compound, space group, functional, result
Ba4H7, P63/mmc, DFT-r2SCAN, density 4.47 g cm⁻³; E_compound − E_competing phases 43 meV/atom; E_coh 2.79 eV atom⁻¹; total density of states (TDOS) at EF 0.04 per eV per atom
CdSiN₂, #122, DFT-r2SCAN, density 5.95 g cm⁻³; E_compound − E_competing phases 23 meV/atom; E_coh 4.55 eV atom⁻¹
GaBiO₃, #7, DFT-r2SCAN, density 8.29 g cm⁻³; E_compound − E_competing phases 26 meV/atom; E_coh 4.37 eV atom⁻¹
WRu₂O₆, #31, r2SCAN+U, density 8.07 g cm⁻³; E_compound − E_competing phases 27 meV/atom
Ni₂Zn₂O₅, #2, r2SCAN+U, density 6.06 g cm⁻³; total density of states (TDOS) at EF 0.10 per eV per atom
CoIr, I41/amd, DFT-r2SCAN, density 16.51 g cm⁻³; E_compound − E_competing phases 60 meV/atom; E_coh 5.87 eV atom⁻¹; total density of states (TDOS) at EF 0.95 per eV per atom
ZnMnCrTe3, P3m1, r2SCAN+rVV10, density 6.02 g cm⁻³; E_compound − E_competing phases 49 meV/atom; E_coh 3.19 eV atom⁻¹; total density of states (TDOS) at EF 0.19 per eV per atom
Hf₃CrN₅, #63, DFT-r2SCAN, density 10.86 g cm⁻³; E_compound − E_competing phases 7 meV/atom; E_coh 6.81 eV atom⁻¹